* noncrystalline SiO2 surface with 4.1 OH per 100 Å², etch step (*O)Si(OH)3 + H2O(g) → *OH + Si(OH)4(g) (H2O breaking the last Si-O back bond; once the site has reacted with 2 H2O), at the Si that starts bonded to O at 1.61, O at 1.61, O at 1.63 and O at 1.65 Å, whose 1.63 Å bond breaks, 1.45 nm² cell: HSE06-D3(BJ)//r²SCAN+rVV10 with a ωB97M-V cluster correction (remark: r2SCAN+rVV10 missed its lab check on barriers; one patch of a glass that a learned potential made; one site of one small amorphous model; the surface is metastable, as it has a lower form) activation barrier (from the adsorbed state) 1.68 eV, transition-state energy (relative to the separated reactants) 1.02 eV, reverse barrier (from the adsorbed products) 1.45 eV
* otherwise H-saturated Si(110), reaction SiCl4(g) → SiCl3* + Cl* (dissociative adsorption) at two bonded surface atoms (bare Si and bare Si), 1.25 nm² cell: RPBE//r²SCAN+rVV10 (remark: r2SCAN+rVV10 missed its lab check on barriers) activation barrier (from the adsorbed state) 0.62 eV, transition-state energy (relative to the separated reactants) 0.83 eV, reverse barrier 1.92 eV, overall barrier (largest rise from any state to a later one) 0.83 eV